Computed values

HSE06 hybrid DFT predicts that intermetallic AgCu (#141) (remark: doubtful: it includes the strain energy of another functional's geometry) has an E_f of 0.09 eV per atom.
r²SCAN+SOC gives Li2Pb2Se3 (lithium lead selenide) (#12) an E_f of -0.90 eV per atom.